First-principles data

compound  space group  method  result
Ti2N  P-3m1  r²SCAN  electrons per atom (filled shells, Ti 3d) 2.7; band centre from the Fermi level (filled shells, Ti 3d) -1.97 eV; electrons per atom (filled shells, N 2p) 4.2; band centre from the Fermi level (filled shells, N 2p) -5.24 eV
C24H38N4NiO4P2S4  P-1  r2SCAN+rVV10  electrons per atom (filled shells, S 3p) 4.6; band centre from the valence band top (filled shells, S 3p) -2.26 eV